Formula	Case	Theory	Result
gaseous MgH(OH)	name: hydrido(hydroxo)magnesium	ωB97M-V//ωB97X-D3(BJ)	O 2p character of the orbital vacated on vertical ionization 51 %; H 1s character of the orbital vacated on vertical ionization 36 %; Mg 3s character of the orbital vacated on vertical ionization 10 %; RMS radius of the orbital vacated by vertical ionization 1.9 angstrom
gaseous SnCl3(OEt)	name: trichloro(ethoxo)tin	ωB97M-V//ωB97X-D3(BJ)	O 2p character of the orbital vacated on vertical ionization 70 %; C 2p character of the orbital vacated on vertical ionization 13 %; H 1s character of the orbital vacated on vertical ionization 9 %; Cl 3p character of the orbital vacated on vertical ionization 4 %; RMS radius of the orbital vacated by vertical ionization 1.5 angstrom
gaseous SiH(OMe)3	name: trimethoxysilane	ωB97M-V//ωB97X-D3(BJ)	O 2p character of the orbital vacated on vertical ionization 74 %; H 1s character of the orbital vacated on vertical ionization 18 %; C 2p character of the orbital vacated on vertical ionization 7 %; RMS radius of the orbital vacated by vertical ionization 2.0 angstrom
gaseous ZrF4(OMe2)	name: (dimethyl ether)tetrafluorozirconium	ωB97M-V//ωB97X-D3(BJ)	O 2p character of the orbital vacated on vertical ionization 64 %; H 1s character of the orbital vacated on vertical ionization 21 %; C 2p character of the orbital vacated on vertical ionization 10 %; RMS radius of the orbital vacated by vertical ionization 1.5 angstrom